Simulation summary

BiTeF (P3m1) (ε = +1.6% along [11-20], all other strain components zero) was studied in SevenNet-0+D3(BJ) (machine-learned potential) (remark: doubtful: it relaxed to a cell whose proportions differ from the given one's by over 8%), where its strain energy equals 1.607 meV atom⁻¹ and its uniaxial stress (+ tensile, − compressive) equals 1.295 GPa. Within HSE06 hybrid DFT, Si7C (Pmm2) (-1.6% uniaxial strain along [100]) is found to have a strain energy of 2.201 meV atom⁻¹ and a uniaxial stress (+ tensile, − compressive) of -2.126 GPa.